Computed values

| formula | space group | system | method | remark | result |
|---|---|---|---|---|---|
| Sc2CuGa3 | P3m1 | - | N12 | - | DOS within ~0.2 eV of EF 0.342 states/eV per atom |
| CoAl3 | P6_3/mmc | +2.25% axial strain along [0001] at fixed cross-section | PBEsol | - | DOS within ~0.2 eV of EF 0.221 states/eV per atom; energy relative to the unstrained structure 6.104 meV per atom; uniaxial normal stress (compression negative) 6.095 GPa |
| Mo2CrRuN4 | P-3m1 | - | optB88-vdW | - | DOS within ~0.2 eV of EF 0.751 states/eV per atom |
| LiGe2 | R-3m | +3% axial strain in the [0001] direction | rSCAN | - | DOS within ~0.2 eV of EF 0.336 states/eV per atom; average vF 6.943 10⁵ m/s |
| Nb2SiC | P63/mmc | on the lattice of Nb2AlC | r²SCAN-L | - | DOS within ~0.2 eV of EF 0.581 states/eV per atom |
| UCoSb2 | P4/nmm | - | LDA | not the ground state | DOS within ~0.2 eV of EF 2.032 states/eV per atom; spin polarization ratio near the Fermi energy 35.16 %; maximum local spin moment 0.969 μB |
| Pt7Co | Fm-3m | - | mBEEF | - | DOS within ~0.2 eV of EF 1.410 states/eV per atom; spin polarization ratio near the Fermi energy -31.03 %; maximum local spin moment 2.324 μB |
| ZnY2Pd3 | P4/mmm | +1% biaxial strain in the (001) plane | LDA | doubtful: the k-mesh, or the interpolation on it, may be too coarse | DOS within ~0.2 eV of EF 0.484 states/eV per atom; energy relative to the unstrained structure 2.084 meV per atom; avg. in-plane stress (+ = tension) 1.826 GPa |